First-principles data

formula & space group & system & method & remark & result & experimental value \\
\hline
CsAgTe & P63/mmc & - & r2SCAN meta-GGA & - & hole mass (harmonic mean over directions) 0.190 m_e & - \\
rhombohedral Al₃In₄As₂Sb₅ & R3m, no. 160 & - & CAM-B3LYP & - & calculated band gap 2.37 eV & - \\
orthorhombic Ni₂LaCaSi₄ & Amm2, no. 38 & biaxial ε∥ = +1%, (100) plane & DFT (PBEsol) & - & volume 17.2 Å³/atom & - \\
trigonal antimony tritelluride & P-3m1, no. 164 & - & HSE06+D3 & - & calculated band gap 0.62 eV & Sb2Te3 (R-3m): band gap = 0.3 eV (300 K) \\
monoclinic Zn₂Ba₄As₃P & Cm, no. 8 & - & HSE06 hybrid DFT & - & volume 30.2 Å³/atom & - \\
Ga2SeTe2 & Imm2 & +3% biaxial strain in the (001) plane & DFT (PBEsol) & doubtful & mean electronic relative permittivity 10.40; long-wavelength refractive index (mean over directions) 3.225 & - \\
orthorhombic Rb₂P₂SO₅ & Imm2, no. 44 & - & SevenNet-l3i5 (machine-learned potential) & - & lowest optical phonon at the zone centre (negative if imaginary) -64.01 cm⁻¹ & - \\
Al5P4Sb & I-4m2 & - & LC-ωPBE & - & calculated smallest direct gap 5.866 eV & - \\